First-principles data

compound & symmetry & system & method & remark & result \\
\hline
Sr2Cu3O5 & Cmmm & +1% biaxial strain in the (010) plane & r2SCAN meta-GGA & - & electronic DOS in a window of about ±0.2 eV centered on the Fermi energy 0.314 states/eV per atom; E(ε) − E(0) 1.334 meV atom⁻¹; average in-plane normal stress (+ tensile, − compressive) 1.646 GPa \\
Ga₅MoNiTi & Pmm2 & - & DFT-LDA & - & electronic DOS in a window of about ±0.2 eV centered on the Fermi energy 0.644 states/eV per atom \\
Al₃CoCu₂ & P4/mmm & - & LAK & - & electronic DOS in a window of about ±0.2 eV centered on the Fermi energy 0.165 states/eV per atom; DOS spin polarization near EF 22.29 %; largest on-site spin moment 0.973 Bohr magnetons \\
YPd & Cmcm & - & mBEEF & - & electronic DOS in a window of about ±0.2 eV centered on the Fermi energy 0.668 states/eV per atom; Fermi velocity averaged over the Fermi surface 4.741 10⁵ m/s \\
AsSe₅Zr₄ & C2/m & (001) biaxial strain, ε = -1.2% & r2SCAN meta-GGA & - & electronic DOS in a window of about ±0.2 eV centered on the Fermi energy 0.390 states/eV per atom; E(ε) − E(0) 3.328 meV atom⁻¹; average in-plane normal stress (+ tensile, − compressive) -1.898 GPa \\
F₃InNb & Pm-3m & - & SCAN & - & electronic DOS in a window of about ±0.2 eV centered on the Fermi energy 1.348 states/eV per atom \\
Co₅Ge₃ & Cmmm & +2.4% biaxial strain in (010), no Poisson relaxation & DFT (PBEsol) & - & electronic DOS in a window of about ±0.2 eV centered on the Fermi energy 0.711 states/eV per atom; DOS spin polarization near EF -11.69 %; largest on-site spin moment 0.587 Bohr magnetons; average in-plane normal stress (+ tensile, − compressive) 10.99 GPa \\
RuIrNi3Al5 & P4mm & +3% biaxial strain in the (001) plane & r2SCAN meta-GGA & - & electronic DOS in a window of about ±0.2 eV centered on the Fermi energy 0.304 states/eV per atom; average in-plane normal stress (+ tensile, − compressive) 7.384 GPa \\
Al₂Mg₂Zn & P2/m & - & AM05 & doubtful & electronic DOS in a window of about ±0.2 eV centered on the Fermi energy 0.386 states/eV per atom \\
Au₄Ti & I4/m & +3% [110] uniaxial strain, lateral dimensions fixed & HSE06 hybrid DFT & - & electronic DOS in a window of about ±0.2 eV centered on the Fermi energy 0.322 states/eV per atom; E(ε) − E(0) 8.735 meV atom⁻¹; stress along the uniaxial loading direction (positive for tension) 5.296 GPa \\
SrMnP & P4/nmm & at 3 GPa & DFT (PBEsol) & - & electronic DOS in a window of about ±0.2 eV centered on the Fermi energy 0.610 states/eV per atom; DOS spin polarization near EF -33.88 %; largest on-site spin moment 1.548 Bohr magnetons; E_MCA (positive: easy axis, negative: easy plane) 0.102 meV atom⁻¹; magnetocrystalline anisotropy constant K (K > 0 for an easy axis) 0.809 MJ/m³; μ_orb of the most magnetic element 0.022 Bohr magnetons \\
B₃Cr₂ & Cmcm & sheared by +1.2% between the [100] and [001] axes & DFT (PBEsol) & - & electronic DOS in a window of about ±0.2 eV centered on the Fermi energy 0.632 states/eV per atom; E(ε) − E(0) 0.825 meV atom⁻¹; shear stress 2.875 GPa \\
S₆TaW₂ & Cm & under uniaxial strain of +1.6% in the [010] direction & r2SCAN+D3(BJ) & - & electronic DOS in a window of about ±0.2 eV centered on the Fermi energy 0.278 states/eV per atom; E(ε) − E(0) 3.038 meV atom⁻¹; stress along the uniaxial loading direction (positive for tension) 3.427 GPa \\
Ba4Ni & Fdd2 & - & WC & - & electronic DOS in a window of about ±0.2 eV centered on the Fermi energy 0.782 states/eV per atom \\
TiMoS2Te2 & P3m1 & on the lattice of ZrMoS2Te2 & r2SCAN+D3(BJ) & - & electronic DOS in a window of about ±0.2 eV centered on the Fermi energy 0.438 states/eV per atom \\
Co₅Ir & P4/mmm & - & r2SCAN meta-GGA & - & electronic DOS in a window of about ±0.2 eV centered on the Fermi energy 0.854 states/eV per atom; DOS spin polarization near EF -60.40 %; largest on-site spin moment 2.013 Bohr magnetons \\